(111) tetraarsenic tetrasulfide surface (space group C2/c) by r2SCAN+rVV10 -> specific surface energy 0.17 J/m2
Y9Al5S21 (space group R3) by r2SCAN, quasi-harmonic to first order -> r²SCAN orientation-averaged coefficient of linear thermal expansion at room temperature 10.2 10⁻⁶/K, r2SCAN average linear TEC in the range 300–1000 K 11.0 10⁻⁶/K, r2SCAN-calculated mean Grüneisen constant at room temperature 1.142, thermal pressure coefficient αK_T at room temperature calculated with r²SCAN 2.00 MPa/K